C8H6Se2 (space group P21/c), at 1.5 GPa | r2SCAN+D3(BJ) | lattice parameter a 9.179 Å | cell length b 5.515 Å | lattice constant c 7.518 Å | crystallographic density D_x 2.467 g/cm³ | mean nearest-neighbour distance 1.214 Å | shortest C–neighbor distance in the first coordination shell 1.077 Å